Iron substituting for nickel (Fe_Ni) in Sc4IrNi2Cu (R-3m) (12.5% Fe substitution) was studied in TASK, where its density of states within about 0.4 eV of the Fermi energy equals 0.514 states/eV per atom.
Silver substituting for silicon (Ag_Si) in Co3Si (P6_3/mmc) (1 out of 6) was studied in PBEsol, where its near-E_F spin polarization equals -50.77 %, its total magnetic moment per cell equals 19.55 Bohr magnetons and its largest atomic spin magnetic moment equals 1.193 Bohr magnetons.
TaTi4WRu6 (Imm2) was studied in r2SCAN+rVV10+SOC, where its calculated E_gap equals 0.0 eV.
A (100)-oriented surface of ZnTe (zinc telluride) (P4_2/mnm) (18.5 Å slab) was studied in LDA, where its VBM depth below vacuum equals 5.5 eV. Experiment gives ZnTe (phase not stated) an ionisation energy of 5.76 eV (photothreshold).